Computed values

gaseous GaH(OH)2 (name: hydridodihydroxogallium) was studied in r2SCAN-D4//ωB97X-D3(BJ) (remark: not checked against measurements), where its ionization energy without geometry relaxation equals 10.78 eV, its IE_ad equals 10.22 eV, its adiabatic electron affinity Eea equals 0.36 eV and its VDE (anion) equals 1.37 eV.
gaseous Ge2H4 (name: digermene) was studied in r2SCAN-D4//ωB97X-D3(BJ) (remark: this method's mean absolute error is over its lab check's limit), where its ionization energy without geometry relaxation equals 8.14 eV.
gaseous InFBr (name: bromofluoroindium) was studied in r2SCAN-D4//ωB97X-D3(BJ) (remark: not checked against measurements), where its ionization energy without geometry relaxation equals 9.34 eV, its IE_ad equals 8.43 eV, its E(neutral) − E(anion) with both at the neutral equilibrium geometry equals 2.60 eV, its adiabatic electron affinity Eea equals 3.13 eV and its VDE (anion) equals 3.44 eV.
Within PBE0-D3(BJ)//ωB97X-D3(BJ), gaseous BI2 (name: boron diiodide) (remark: not checked against measurements) is found to have an ionization energy without geometry relaxation of 7.91 eV, an E(neutral) − E(anion) with both at the neutral equilibrium geometry of 0.90 eV, an adiabatic electron affinity Eea of 1.73 eV and a VDE (anion) of 2.54 eV.
Within r2SCAN-D4//ωB97X-D3(BJ), gaseous HfF4(NH3) (name: amminetetrafluorohafnium) (remark: not checked against measurements) is found to have an ionization energy without geometry relaxation of 12.03 eV and an adiabatic ionisation energy (cation relaxes to weakly associated fragments) of 10.32 eV.
Within B2GP-PLYP-D3(BJ)//ωB97X-D3(BJ), gaseous Zr(OtBu)4 (name: tetrakis(tert-butoxo)zirconium) (remark: not checked against measurements) is found to have an ionization energy without geometry relaxation of 9.03 eV and an IE_ad of 8.54 eV.
gaseous ReF6 (name: rhenium hexafluoride) was studied in B2GP-PLYP-D3(BJ)//ωB97X-D3(BJ) (remark: not checked against measurements), where its ionization energy without geometry relaxation equals 10.95 eV, its IE_ad equals 10.85 eV, its E(neutral) − E(anion) with both at the neutral equilibrium geometry equals 3.89 eV, its adiabatic electron affinity Eea equals 4.29 eV and its VDE (anion) equals 4.73 eV.
Within CCSD(T)//ωB97X-D3(BJ), gaseous AsI2 (name: arsenic diiodide) (remark: not checked against measurements) is found to have an ionization energy without geometry relaxation of 7.96 eV and an IE_ad of 8.00 eV.